With r2SCAN, we obtain for decohesion between adjacent (0001) planes in Ga2O3 in R-3c (corundum structure, cleaved between layers 0.60 Å apart, both surfaces Ga-terminated) a number of broken bonds per unit area of 27.8 per nm² and a constrained (uniaxial-strain) modulus M normal to the plane of 379 GPa.